First-principles data

C4Cl4S3 (P-1, No. 2), P = 1 GPa by LDA => directionally averaged hole effective mass (harmonic mean) 2.777 mₑ